DFT results

We ran MACE-MPA-0 (machine-learned potential) on intermetallic IrNi₄Ag (P3m1, #156) and found that its formation energy is 0.18 eV/atom.
We ran MACE-MPA-0 (machine-learned potential) on SnZnAg₂OTe₃ (Cm, #8) and found that its formation energy is -0.40 eV/atom.
When ZnSrSi₂O₆ (R3̄, #148) is calculated with PBEsol+D3, the formation energy is -2.77 eV/atom.
When intermetallic V₉Nb₄ (R3̄m, #166) is calculated with PET-OMat-S (machine-learned potential), the formation energy is 0.00 eV/atom.
When intermetallic Sr₂PtCd₃Ga₄ (P4̄m2, #115) is calculated with GGA-PBEsol, the formation energy is -0.40 eV/atom.
When manganese nickel arsenide (Mn₆NiAs₂) (P6̄2m, #189) is calculated with vdW-DF2 (remark: doubtful: it includes the strain energy of another functional's geometry), the formation energy is 0.16 eV/atom.
We ran SevenNet-0 (machine-learned potential) on cubic lead scandium niobate and found that its formation energy is -2.27 eV/atom.
We ran r²SCAN on intermetallic BaGa₆ (Cmcm, #63) and found that its formation energy is -0.31 eV/atom.
When aluminum sulfide (Al₃S₄) (C2/m, #12) is calculated with GGA-PBEsol, the formation energy is -0.95 eV/atom.
When D022 NbPd3 (I4/mmm) is calculated with SOGGA, the formation energy is -0.47 eV/atom.
We ran r²SCAN on magnesium zinc selenide (MgZn₅Se₆) (R32, #155) and found that its formation energy is -0.79 eV/atom.
We ran HSE on nickel titanium oxide (Ni₂Ti₃O₈) (C2/m, #12) (remark: doubtful: it includes the strain energy of another functional's geometry) and found that its formation energy is -2.65 eV/atom.
When intermetallic Nb₂V₂Pt (P2/m, #10) is calculated with r²SCAN, the formation energy is -0.21 eV/atom.
When lanthanum indium selenide (La₆InSe₈) (Fm3̄m, #225) is calculated with HSE, the formation energy is -1.99 eV/atom.
When intermetallic IrCu₃Al₆ (P3m1, #156) is calculated with PET-OMat-S (machine-learned potential), the formation energy is -0.40 eV/atom.
We ran r²SCAN on Y₃PS₂ (C2/c, #15) and found that its formation energy is -2.21 eV/atom.
When CaSnTe2 (P4/mmm) is calculated with vdW-DF-cx, the formation energy is -1.05 eV/atom.
When ordered ZrAl₁.₅Ga₀.₅ (Fmmm, #69) is calculated with GGA-PBEsol, the formation energy is -0.48 eV/atom.
We ran LDA on Ce2MnRuSi2 (P-4m2) (remark: doubtful: it includes the strain energy of another functional's geometry) and found that its formation energy is -0.57 eV/atom.
When magnesium boron nitride (P4/mmm, #123) is calculated with SevenNet-l3i5 (machine-learned potential), the formation energy is -0.87 eV/atom.
When titanium tantalum tungsten carbide (Ti₂Ta₂W₂C₃) (C2/m, #12) is calculated with GGA-PBEsol, the formation energy is -0.56 eV/atom.
When intermetallic RhCu₁₁ (C2/m, #12) is calculated with optPBE-vdW, the formation energy is 0.00 eV/atom.
When molybdenum monocarbide (F4̄3m, #216) is calculated with r²SCAN, the formation energy is 0.36 eV/atom. Experimentally, MoC (phase not stated) has a formation enthalpy of -2 kcal/mol (298 K).
We ran PET-OMat-S (machine-learned potential) on iron telluride (Fe₂Te) (C2/m, #12) and found that its formation energy is 0.07 eV/atom.
When Cr2FeGa (F-43m) is calculated with BLYP (remark: doubtful: it includes the strain energy of another functional's geometry), the formation energy is 0.22 eV/atom.
We ran r²SCAN on PbHgS2 (I-42d) and found that its formation energy is -0.29 eV/atom.
We ran MACE-MPA-0 (machine-learned potential) on intermetallic Mn₂Co₂Ni₅ (C2/m, #12) and found that its formation energy is -0.03 eV/atom.
We ran r²SCAN+SOC on BaZrN2 (R-3m) and found that its formation energy is -1.35 eV/atom.
When FeCo (R-3m) is calculated with RPA@PBEsol (remark: doubtful: it includes the strain energy of another functional's geometry), the formation energy is 0.09 eV/atom.
We ran SevenNet-l3i5 (machine-learned potential) on titanium hafnium niobium oxide (TiHf₂NbO₈) (Cm, #8) and found that its formation energy is -3.12 eV/atom.
We ran GGA-PBEsol on BeSnPBi (Cc) and found that its formation energy is 0.01 eV/atom.
We ran SCAN on lithium manganese telluride (Li₄MnTe₄) (I4̄2m, #121) (remark: doubtful: it includes the strain energy of another functional's geometry) and found that its formation energy is -0.72 eV/atom.